Computed values

Formula & Space group & Functional & Remark & Energy of mixing from Mg4La2PtCu and Mg4Ce2PtCu in the Amm2 structure [meV/atom] \\
\hline
Mg4LaCePtCu & Amm2 & HSE06 & doubtful: it includes the strain energy of another functional's geometry & -3.789 \\